formula, symmetry, functional, result, measured
digallium pentatelluride (Ga2Te5), I4/m, r²SCAN+rVV10, G 20.8 GPa; Young's modulus 48.3 GPa; Poisson's ratio 0.16; mass per unit volume 5.86 g/cm³; bulk modulus (K) 22.9 GPa; universal anisotropy index (5G_V/G_R + K_V/K_R − 6) 0.39, density 5.85 g/cm³ (tetragonal)
NbV6Sn6, P6/mmm, DFT (r2SCAN), formation enthalpy -0.13 eV atom⁻¹, -
Na4Ni3MnO8, C2/m, r²SCAN+U, number of 3d electrons per nickel atom in filled states 8.1; mean energy of the filled nickel 3d states measured from the valence band edge -3.34 eV; number of 3d electrons per manganese atom in filled states 4.8; mean energy of the filled manganese 3d states measured from the valence band edge -4.44 eV; number of 2p electrons per oxygen atom in filled states 5.1; mean energy of the filled oxygen 2p states measured from the valence band edge -3.22 eV, -
Zr5InPb3, P63/mcm, DFT (r2SCAN), incompressibility 104 GPa, -
CeRuSi, P4/nmm, DFT (r2SCAN), bare Drude plasma energy 2.87 eV; unscreened plasma energy (minimum over polarisation directions) 2.81 eV; lowest bulk plasmon energy 15.60 eV; solar absorptance α_s (opaque) 49 %; T_lum (film thickness 10 nm) 27 %; width of the energy range where the principal components of Re ε differ in sign 0.00 eV, -
Pb2Br3F, C2/m, r²SCAN+rVV10, number of 2p electrons per fluorine atom in filled states 5.6; mean energy of the filled fluorine 2p states measured from the valence band edge -3.50 eV, -
CaLaCu2, Fm-3m, DFT (r2SCAN), 400–700 nm absorption cross section per volume of a sphere in water in the small-particle limit 25 μm²/μm³; 700–1350 nm absorption cross section per volume of a sphere in water in the small-particle limit 9.7 μm²/μm³, -
Sr2CdO2I2, P21/c, r²SCAN+rVV10, calculated band gap 3.42 eV, -